{"compound": "Ge(110):H", "system": "reaction GeH4(g) + H* → GeH3* + H2(g) (exchange with a surface group; the molecule's Ge atom gives one of its own H atoms to the leaving group, and takes the surface's) at a surface Ge atom, lateral cell area of 1.36 nm²", "method": "r2SCAN+rVV10", "bond distance of the new Ge-Ge bond in the product state [angstrom]": 2.43, "Ge-H bond length of the newly formed bond in the product [angstrom]": 1.52}